Calculated properties

rev-vdW-DF2 predicts that Y3C12As2 [P-3m1] has a calculated electronic band gap of 0.00 eV.

DFT-r2SCAN predicts that the CaCu2Ga8 (105) surface [I4/mmm] has a work function of 4.30 eV.

G₀W₀@r²SCAN predicts that LiSr6Ga6TaO18 [R-3] (start: r²SCAN) has a smallest direct energy gap from single-shot GW with r²SCAN orbitals and eigenvalues of 6.14 eV and a lowest direct bandgap relative to the fundamental bandgap (one-shot GW from r2SCAN) of 0.02 eV.

DFT-r2SCAN gives the Tl2AgAuGe2Te6 (110) surface [C2/c] (remark: may be polar) a surface energy σ of 0.19 J m⁻².

DFT-r2SCAN gives HfTa9Nb2C6 [Cm] a compression modulus of 266 GPa.

DFT-HSE06 gives Cs2Sn5Si3B16N16F24 [P1] an ε_inf of 2.47, a frequency of the lowest Γ-point optical mode of 5 cm-1 and a maximum phonon frequency ω_max at Γ (with NAC) of 1545 cm-1.

DFT-r2SCAN gives BeB2ON2 [Cmc2_1] a volume per atom of 6.3 Å3/atom.

Meep, on r²SCAN predicts that UAu2Sn [I4/mmm] (gap: HSE06) has a two-pitch best-focus delta of the mask of 8.3 nm and an image contrast of the mask's dense lines of 94.5 %.

DFT-r2SCAN gives Ba2Ag3InSn4 [P-4m2] a compression modulus of 53 GPa.

DFT-r2SCAN gives Fe5Co7Si4 [P-43m] a formation energy from the elements of -0.41 eV/atom.

r²SCAN+rVV10 predicts that In4SeS4 [C2/m] has a volume per atom of 23.0 Å3/atom.

DFT-r2SCAN predicts that Al2GeO5 [Cmcm] has a formation energy from the elements of -2.70 eV/atom.

r²SCAN+D4 predicts that La2Al2TeSe5 [Amm2] has a formation energy from the elements of -1.53 eV/atom.

DFT-r2SCAN gives the (110) surface of L12 ScGa3 [Pm-3m] a work function of 4.14 eV.

DFT-r2SCAN gives CaHo2Mg2Al15 [R-3m] a volume per atom of 18.4 Å3/atom.

r²SCAN+rVV10 predicts that CdPb2O [I4/mmm] has a volume per atom of 21.6 Å3/atom.